Computed values

At the transition-state theory on r²SCAN+rVV10 level, the reaction Si-F + H2O → Si-OH + HF of one molecule with one Si-F bond in FSG (SiOF) with 7 at.% F (modeled as Si36F8O68) (at one 1.58 Å bond picked as typical, with the attacked Si bonded to F at 1.58, O at 1.60, O at 1.61 and O at 1.61 Å, and the leaving F to 1 Si) (remark: not checked against measurements; the glass is a bond-switching model; may be several orders of magnitude too high; no tunnelling or back reaction) shows an intrinsic rate constant at 25 °C with the molecule in place at the bond (log10 of the value in s⁻¹) of -1.2 and a base-10 logarithm of the per-bond reaction rate in s⁻¹ under equilibrium with the gas phase (p = 1 bar, T = 25 °C) of -9.0.

At the rev-vdW-DF2 + harmonic transition-state theory level, inward hopping of H at the Si termination of TaSi2(10-12) (1.0 H atoms/nm², from its most stable site on the surface to that up to 2.15 Å deep, no tunneling) (remark: not checked against measurements) shows a log₁₀(k/s⁻¹) at 200 °C of 2.6, a log₁₀(k/s⁻¹) at 300 °C of 4.4 and a log₁₀(k/s⁻¹) at 400 °C of 5.7.

At the transition-state theory on r²SCAN+rVV10 level, the reaction Si-Si + HCl → Si-Cl + H-Si of one molecule with one Si-Si bond in hydrogenated amorphous silicon carbide (SiC:H) with 42% H (modelled as Si40C44H60) (at one 2.28 Å bond picked for a low transition state, with the attacked Si bonded to 2 C and 2 Si, and the leaving Si to 3 C and 1 Si at angles of 103°, 112° and 117° to the bond) (remark: not checked against measurements; the glass is a bond-switching model; other bonds change too; may be several orders of magnitude too high; no tunnelling or back reaction) shows an intrinsic rate constant at 25 °C with the molecule in place at the bond (log10 of the value in s⁻¹) of -2.6 and a base-10 logarithm of the per-bond reaction rate in s⁻¹ under equilibrium with the gas phase (p = 1 bar, T = 25 °C) of -13.7.

According to transition-state theory on CCSD(T)//PBE0-D3(BJ) with Lindemann falloff, the gas-phase reaction SiHF3 → SiF2 + HF (remark: the same calculation in ωB97M-V missed its lab check on main-group rates) has a log10(k_uni/s⁻¹) at 300 °C, 100 Pa N2 buffer gas of -20.2.

According to transition-state theory on r²SCAN+rVV10, the reaction Si-N + NH3 → Si-NH2 + H-N of one molecule with one Si-N bond in Si44N62H26 supercell representing amorphous SiN:H with 20 at% H (at one 1.79 Å bond picked for a low transition state and for a low product, with the attacked Si bonded to 1 H and 3 N, and the leaving N to 1 H and 2 Si at angles of 109° and 136° to the bond) (remark: not checked against measurements; the glass is a bond-switching model; may be several orders of magnitude too high; no tunnelling or back reaction) has an intrinsic rate constant at 25 °C with the molecule in place at the bond (log10 of the value in s⁻¹) of 2.3.

At the r²SCAN+rVV10 + harmonic transition-state theory on rescaled rev-vdW-DF2 geometries and vibrations level, outward diffusion of H at the Si-terminated NiSi2(111) surface (the most weakly bound atom of an adsorbed layer of 9.8 H atoms/nm² (5 per cell), with the others left on the surface, from its most stable site up to 2.58 Å deep to that on the surface, no tunneling) (remark: not checked against measurements) shows a log₁₀(k/s⁻¹) at 200 °C of 9.8, a log₁₀(k/s⁻¹) at 300 °C of 10.4 and a log₁₀(k/s⁻¹) at 400 °C of 10.8.

According to rev-vdW-DF2 + harmonic transition-state theory, near-surface H out-diffusion in Ru(0001) (the most weakly bound atom of an adsorbed layer of 15.7 H atoms/nm² (9 per cell), with the others left on the surface, from its most stable site up to 2.15 Å deep to that on the surface, no tunneling) (remark: not checked against measurements) has a log₁₀(k/s⁻¹) at 200 °C of 11.9, a log₁₀(k/s⁻¹) at 300 °C of 12.1 and a log₁₀(k/s⁻¹) at 400 °C of 12.3.

At the transition-state theory on r²SCAN+rVV10 level, the reaction Si-CH3 + HF → Si-F + CH4 of one molecule with one Si-CH3 bond in amorphous hydrogenated silicon carbonitride (a-SiCN:H) containing 39 at.% hydrogen (Si36N22C28H54 model) (at one 1.86 Å bond picked for a low transition state, with the attacked Si bonded to 2 N and 2 C, and the leaving C to 3 H and 1 Si at angles of 110°, 111° and 112° to the bond) (remark: not checked against measurements; the glass is a bond-switching model; may be several orders of magnitude too high; no tunnelling or back reaction) shows an intrinsic rate constant at 25 °C with the molecule in place at the bond (log10 of the value in s⁻¹) of -10.3 and a base-10 logarithm of the per-bond reaction rate in s⁻¹ under equilibrium with the gas phase (p = 1 bar, T = 25 °C) of -12.2.

According to transition-state theory on r²SCAN-D4//PBE0-D3(BJ) with Lindemann falloff, the gas-phase reaction Al(N(CH3)2)I2 → AlHI2 + CH3NCH2 (remark: the same calculation in ωB97M-V missed its lab check on main-group rates; the saddle lies below the separated products) has a log10(k_uni/s⁻¹) at 300 °C, 100 Pa N2 buffer gas of -0.4.

At the transition-state theory on CCSD(T)//PBE0-D3(BJ) with Lindemann falloff level, the gas-phase reaction Pt(CH3)3Cp → Pt(CH3)Cp + C2H6 (remark: the same calculation in ωB97M-V missed its lab check on main-group rates) shows a log10(k_uni/s⁻¹) at 300 °C, 100 Pa N2 buffer gas of -5.6.

At the rev-vdW-DF2 + harmonic transition-state theory level, inward hopping of O at the Al termination of Al3Ta(110) (the most weakly bound atom of an adsorbed layer of 10.0 O atoms/nm² (7 per cell), with the others left on the surface, from its most stable site up to 2.15 Å deep to that 2.15 to 5 Å deep) (remark: not checked against measurements; metastable, as a structure with another adatom moved lies over 1 eV lower) shows a log₁₀(k/s⁻¹) at 200 °C of -8.4, a log₁₀(k/s⁻¹) at 300 °C of -4.7 and a log₁₀(k/s⁻¹) at 400 °C of -2.1.

At the transition-state theory on r²SCAN+rVV10 level, the reaction Ti-O + H2O → Ti-OH + H-O of one molecule with one Ti-O bond in a-TiSi2O6 (at one 1.81 Å bond picked as typical, with the attacked Ti bonded to 4 O, and the leaving O to 1 Si and 1 Ti at an angle of 155° to the bond) (remark: not checked against measurements; a learned potential made the glass; other bonds change too; the search is unsure in glasses with a metal; the attacked bond doesn't fully break; no tunnelling or back reaction) shows an intrinsic rate constant at 400 °C with the molecule in place at the bond (log10 of the value in s⁻¹) of 7.6, a base-10 logarithm of the per-bond reaction rate in s⁻¹ under equilibrium with the gas phase (p = 1 bar, T = 400 °C) of 3.1, an intrinsic rate constant at 900 °C with the molecule in place at the bond (log10 of the value in s⁻¹) of 9.8 and a base-10 logarithm of the per-bond reaction rate in s⁻¹ under equilibrium with the gas phase (p = 1 bar, T = 900 °C) of 4.0.

At the transition-state theory on r²SCAN+rVV10 level, the reaction Al-O + NH3 → Al-NH2 + H-O of one molecule with one Al-O bond in amorphous HfAl2O5 (at one 1.82 Å bond picked as typical, with the attacked Al bonded to 5 O, and the leaving O to 3 Al at angles of 98° and 132° to the bond) (remark: not checked against measurements; a learned potential made the glass; other bonds change too; the search is unsure in glasses with a metal; includes the molecule's move from another atom, where it may react more easily; the attacked bond doesn't fully break; no tunnelling or back reaction) shows an intrinsic rate constant at 400 °C with the molecule in place at the bond (log10 of the value in s⁻¹) of 2.2 and an intrinsic rate constant at 900 °C with the molecule in place at the bond (log10 of the value in s⁻¹) of 6.8.

According to BEEF-vdW + harmonic transition-state theory on rescaled rev-vdW-DF2 geometries and vibrations, inward transport of oxygen atoms at the (111)-oriented platinum surface (2.1 O atoms/nm², from its most stable site on the surface to that up to 2.15 Å deep) has a log₁₀(k/s⁻¹) at 200 °C of -20.2, a log₁₀(k/s⁻¹) at 300 °C of -14.4 and a log₁₀(k/s⁻¹) at 400 °C of -10.3.

At the RPBE + harmonic transition-state theory on rescaled rev-vdW-DF2 geometries and vibrations level, outward diffusion of N at the Cu(100) surface (1.7 N atoms/nm², from its most stable site up to 2.15 Å deep to that on the surface) shows a log₁₀(k/s⁻¹) at 200 °C of 12.2, a log₁₀(k/s⁻¹) at 300 °C of 12.3 and a log₁₀(k/s⁻¹) at 400 °C of 12.5.

According to transition-state theory on ωB97M(2)//PBE0-D3(BJ) with Lindemann falloff, the gas-phase reaction Al(CH3CH(CH2)CH3)Cl2 → AlHCl2 + CH3C(CH2)CH3 (remark: the same calculation in ωB97M-V missed its lab check on main-group rates) has a log10(k_uni/s⁻¹) at 300 °C, 100 Pa N2 buffer gas of 0.8.